Computed values

Compound	Symmetry	System	Theory	Result
KNaNi2Rh2AlSi3	P4/nmm	-	r²SCAN+rVV10	volumetric mass density 4.53 g/cm³; energy relative to competing phases 129 meV atom⁻¹; cohesive energy (E_coh) 4.64 eV per atom; DOS(EF) 0.41 per eV per atom
KSr3GeSe3	P-42m	no spin	r2SCAN	volumetric mass density 4.02 g/cm³; cohesive energy (E_coh) 3.99 eV per atom
WTi2Cr3O16	P-1	-	r²SCAN+rVV10	volumetric mass density 4.07 g/cm³; energy relative to competing phases 21 meV atom⁻¹; cohesive energy (E_coh) 5.66 eV per atom
ordered Mg0.25Zn0.75Te	I-42m	-	r2SCAN	volumetric mass density 5.08 g/cm³; energy relative to competing phases 13 meV atom⁻¹; cohesive energy (E_coh) 2.58 eV per atom